{"compound": "gas-phase ion-pair dissociation e⁻ + SnHI → SnI⁺ + H⁻ + e⁻", "method": "CCSD(T)//ωB97X-D3(BJ)", "remark": "not checked against measurements", "reaction threshold energy from thermochemistry at 0 K [eV]": 8.73}
{"compound": "gas-phase ion-pair formation e⁻ + La(vinyl)Cl2 → LaCl2⁺ + C2H3⁻ + e⁻", "method": "ωB97M-V//ωB97X-D3(BJ)", "remark": "not checked against measurements", "reaction threshold energy from thermochemistry at 0 K [eV]": 8.70}
{"compound": "gas-phase DEA reaction VO(NH2)3 + e⁻ → V(NH2)3⁻ + O", "method": "ωB97M-V//ωB97X-D3(BJ)", "remark": "not checked against measurements; unsure, as CCSD(T) disagrees", "reaction threshold energy from thermochemistry at 0 K [eV]": 5.39}
{"compound": "the gas-phase ion-pair formation e⁻ + [AlMe2Cl]2 → AlMe2Cl⁺ + AlMe2Cl⁻ + e⁻", "method": "CCSD(T)//ωB97X-D3(BJ)", "remark": "not checked against measurements", "reaction threshold energy from thermochemistry at 0 K [eV]": 10.51}